First-principles data

When a free-standing (112) film of 8 cation layers cut from tetragonal (P42/nmc) HfO2 (indexed on a 3.6 × 3.6 × 5.2 Å cell, with 3 NH3 taken up on each face per 36 Å² cell) is calculated with one-shot HSE06 on r2SCAN+rVV10 orbitals and geometries (remark: not checked against measurements; the film left that phase as it relaxed, and what it became depends on the search), the slab energy in excess of the bulk crystal and free NH3 at 0 K, divided by the total area of both surfaces is 0.040 J/m^2.
When a T-phase (P42/nmc) ZrO2 (110) film with 2 layers of metal ions and vacuum on both sides (indexing cell: 3.6 × 3.6 × 5.2 Å, in-plane lattice: relaxed, reference area: as cut, surfaces: bare) is calculated with r2SCAN+rVV10 (remark: not checked against measurements; the film left that phase as it relaxed, and what it became depends on the search), the slab energy in excess of the bulk crystal divided by the total area of both surfaces is 0.954 J/m^2, the E_rel (reference: bulk monoclinic P21/c) is 848.5 meV per cation and the magnitude of the vacuum-level step across the film is 0.00 eV.